DFT results

CdAl4Sb4S [R3m] by DFT-r2SCAN => ordinary refractive index 3.034, refractive index for polarisation parallel to the c-axis 3.025
MgAs2 [I4_122, no. 98], 300 K by DFT-r2SCAN => κL 7.2 W m-1 K-1, κL (isotopically pure) 7.3 W m-1 K-1, κ_lat (grain size 100 nm) 4.1 W m-1 K-1, lattice thermal diffusivity (D_lat) 4.5 mm²/s, volumetric heat capacity at constant volume 1.59 MJ/(m³ K), heat-capacity-weighted anharmonic phonon linewidth as a percentage of frequency 0.82